1. ullmannite-type BiIrSe, (001) facet, 12.6 Å thin film: DFT-LDA (remark: doubtful: it includes the strain energy of another functional's geometry) surface energy 1.17 J/m²
2. tetradymite-type Sb2SeTe2 [R-3m]: HISS+SOC calculated gap between filled and empty levels 0.126 eV
3. Sc₄GeO₈ [C2/m, #12], (100) facet, 10.1 Å thin film: r2SCAN+D3(BJ)-ATM electron affinity 4.23 eV
4. lithium orthotantalate [C2/m, #12], neutral V_Ta center, 48-atom supercell, referenced to the pure elements: r2SCAN meta-GGA defect formation energy 17.09 eV
5. SnPtTe [Pca2₁, #29]: DFT-LDA calculated band gap 0.00 eV
6. ordered Sr₀.₅Ca₀.₅F [R-3m, #166]: r2SCAN meta-GGA energy of formation -3.11 eV per atom
7. ordered In₀.₂Ga₀.₈As [I-4m2, #119], (100) facet, 8.1 Å thin film: r2SCAN+rVV10 electron affinity 3.95 eV
8. V₃Ta₃N₁₀ [Amm2, #38]: DFT (PBEsol) volume 11.6 Å³ per atom
9. Ru₃TiO₈ [P2/m, #10], neutral Ti_Ru center (site 2 of 2), supercell size: 48 atoms: HSE03 density of states within about 0.4 eV of the Fermi level 0.301 states/eV per atom
10. NbSn2 [I4/mmm], (100) surface, 3.6 Å film: r2SCAN meta-GGA surface energy 1.28 J/m²
11. cubic Mn₇CaO₁₂, neutral V_O center, supercell size: 40 atoms: HSE12 (remark: not the ground state) net spin moment of the cell 56 μB, largest spin moment on one atom 4.103 μB
12. ordered AlAs₀.₅Sb₀.₅ [P3m1, #156], (11-20) facet, 4.2 Å thin film: r2SCAN meta-GGA electron affinity 3.68 eV
13. SnAl₂Te [I-42d, #122], neutral Al_Te center, supercell size: 32 atoms: r2SCAN meta-GGA mean outward shift of the defect site's first shell of neighbours -0.104 Å, largest shift of a host atom 0.105 Å
14. Cr₃TeSe₈ [P-3m1, #164]: HSE06 hybrid DFT largest spin moment on one atom 3.076 μB
15. ScAl2CNO [R-3m], Ti substituting for Sc (next to 6 C), 1 in 6: r2SCAN+rVV10 (remark: doubtful) net spin moment of the cell 0.361 μB, largest spin moment on one atom 0.145 μB
16. InZnAsSe [R3m, #160]: PET-MAD-S 1.6+D3(BJ) (machine-learned potential) shear modulus (Hill average) 25.22 GPa, Young's modulus (Hill average) 66.03 GPa, elastic constant C11 95.70 GPa, elastic constant C12 40.45 GPa, elastic constant C13 34.98 GPa, elastic constant C33 106.2 GPa
17. CuNi₂Ti [P4/mmm, #123], (110) facet, 6.4 Å thin film: HSE06 hybrid DFT density of states within about 0.2 eV of the Fermi level 0.363 states/eV per atom
18. BiPb₃Pt [P4₂/mnm, #136], Sn_Bi center, 1/8 substitution: revTPSS density of states within about 0.4 eV of the Fermi level 0.426 states/eV per atom
19. MnLaSbO₆ [P312, #149]: vdW-DF-cx net moment 0.33 μB per atom
20. Al₄Ir₅W [P4/mmm, #123], (110) facet, 6.2 Å thin film: r2SCAN meta-GGA mean distance to the nearest neighbour 2.555 Å, distance between the film's outermost nuclei 4.477 Å, shortest distance between two atoms 2.504 Å
21. TaZr₃S₈ [R-3m, #166], isolated sheet, thickness of 2 layers: r2SCAN+D3(BJ) work function 5.35 eV
22. Al₄MgSr [P6/mmm, #191]: DFT (PBEsol) energy of formation -0.14 eV per atom
23. Au₃Ba₄ [R-3m, #166]: PET-OMat-S (machine-learned potential) lowest optical phonon at the zone centre (negative if imaginary) 37.52 cm⁻¹
24. IrCr [P-6m2, #187]: DFT (PBEsol) density of states within about 0.2 eV of the Fermi level 0.877 states/eV per atom, mean Fermi velocity 4.137 10⁵ m/s
25. TaPd2 [Immm], Au substituting for Pd, 1 in 18: HSE12 density of states within about 0.4 eV of the Fermi level 0.418 states/eV per atom
26. Al₃GaLa [I4mm, #107], neutral V_Al center (5-fold site), supercell size: 45 atoms: HISS density of states within about 0.4 eV of the Fermi level 0.368 states/eV per atom
27. NiMgSi₃ [C2/m, #12], Al_Ni center, 1/10 substitution: HSE06 hybrid DFT density of states within about 0.4 eV of the Fermi level 0.200 states/eV per atom
28. nickel orthosilicate spinel, Na_Ni center, 1/16 substitution: PBEsol+DMFT largest lasting moment of a d shell in the paramagnet 1.865 μB, largest instantaneous moment of a d shell 1.904 μB
29. AgNCO [P2₁/m, #11], Li_Ag center, 1/8 substitution: DSH calculated widest gap near the Fermi level 5.948 eV, calculated gap between filled and empty levels 5.948 eV
30. ZnCo₂Si [P4/mmm, #123]: DFT (PBEsol) elastic constant C13 178.7 GPa, elastic constant C33 224.0 GPa, elastic constant C44 137.4 GPa, Poisson's ratio (Hill average) 0.305, longitudinal speed of sound in a polycrystal 6.364 km/s, transverse speed of sound in a polycrystal 3.369 km/s
31. GaFeMn₂ [P4/mmm, #123], neutral Heᵢ center, 32-atom supercell, referenced to the pure elements: r2SCAN meta-GGA (remark: doubtful: it relaxed to a cell whose proportions differ from the given one's by over 8%) defect formation energy 4.17 eV
32. Zn₂HgS₃ [Imm2, #44], (100) facet, 7.8 Å thin film: EV93 electron affinity 3.59 eV